Calculated properties

Task: estimate the r²SCAN result for CoCuGa2 (P4/mmm).
Answer: DOS at the Fermi level 0.24 per eV per atom

Q: What does r²SCAN give for hexagonal Nb4GeC2S (P-6m2)?
A: The imaginary part of the interband dielectric function at 3 eV is 13 and the imaginary part of the interband dielectric function at 5 eV is 10.